| compound | symmetry | functional | n(Ge 4s) per atom summed over filled states | occupied Ge 4s band center relative to the Fermi level [eV] | n(Ge 4p) per atom summed over filled states | occupied Ge 4p band center relative to the Fermi level [eV] | n(N 2p) per atom summed over filled states | occupied N 2p band center relative to the Fermi level [eV] |
|---|---|---|---|---|---|---|---|---|
| La2Mn2Ge2N | C2/m | r2SCAN | 1.4 | -8.66 | 3.1 | -2.43 | 4.1 | -3.96 |